DFT results

Calculations on tetragonal KCdPS₄ in I4̄ with r2SCAN+rVV10 yield a formation energy per atom of -0.8 eV per atom. With vdW-DF-cx, we obtain for orthorhombic ErTeI in Pmmn a formation energy per atom of -1.4 eV per atom. Calculations on antiperovskite Y₃SnC with r2SCAN meta-GGA yield a formation energy per atom of -0.8 eV per atom. Calculations on rhombohedral Zn₂P₂Se₆ in R3̄ with HSE06+D3 yield a formation energy per atom of -0.4 eV per atom. Calculations on hexagonal Ba₂MgCl₆ in P6̄2m with r2SCAN+rVV10 yield a formation energy per atom of -2.6 eV per atom. Calculations on tetragonal Hf₃Te₂ in I4/mmm with r2SCAN+D4 yield a formation energy per atom of -0.7 eV per atom. Calculations on orthorhombic Li₂BeF₄ in Fddd with r2SCAN+rVV10 yield a formation energy per atom of -3.3 eV per atom. Experiment gives Li2BeF4 (R-3) a formation enthalpy of -2274 kJ/mol, or -3.367 eV/atom (298 K). Calculations on orthorhombic PTeCl₉ in Ima2 with r2SCAN+D4 yield a formation energy per atom of -0.8 eV per atom. Calculations on hexagonal ThBeB in P6̄m2 with DFT (PBE) yield a formation energy per atom of -0.2 eV per atom. Calculations on trigonal SnTe₂ in P3̄m1 with DFT (PBEsol) yield a formation energy per atom of -0.1 eV per atom. With r2SCAN meta-GGA, we obtain for tetragonal Cs₂Hf₂TaF₁₅ in P4/m a formation energy per atom of -3.7 eV per atom. Calculations on monoclinic SbAsOS₂ in P2₁/c with r2SCAN meta-GGA yield a formation energy per atom of -0.6 eV per atom.